Computed values

* pyrochlore Lu2V2O7: r2SCAN, with the LDA for the positron defect-free positron lifetime τ_bulk 136 ps
* hexagonal C4 Ti3 W1 (space group P63/mmc), vacancy: C1: r2SCAN, with the LDA for the positron defect-free positron lifetime τ_bulk 108 ps, share of the positron within 2 Å of the missing C1 49 %
* tetragonal O6 Ta2 V1 (space group P42/mnm): r2SCAN, with the LDA for the positron defect-free positron lifetime τ_bulk 158 ps